Computed values

P2Te in C2/m was studied in r²SCAN+rVV10, where its ΔE_f equals 0.10 eV atom⁻¹.
Within r²SCAN, MgSr3Ge2O8 in C2/c is found to have a ΔE_f of -2.70 eV atom⁻¹.
Within r²SCAN, Zr4Ni2Al5 in P2/m is found to have a ΔE_f of -0.49 eV atom⁻¹.
Within r²SCAN+rVV10, C9H11MnN9O2 in C2/c is found to have a ΔE_f of -0.03 eV atom⁻¹.
Within r²SCAN, Au4PdEu in R3m is found to have a ΔE_f of -0.55 eV atom⁻¹.
Tl2S in P31m was studied in r²SCAN+rVV10, where its ΔE_f equals -0.42 eV atom⁻¹. In the lab, Tl2S (R-3) shows a formation enthalpy of -97.1 kJ/mol (298 K).
BiCoSc4 in C2/c was studied in r²SCAN, where its ΔE_f equals -0.39 eV atom⁻¹.
Cu2MgLa in Pmmn was studied in r²SCAN, where its ΔE_f equals -0.13 eV atom⁻¹.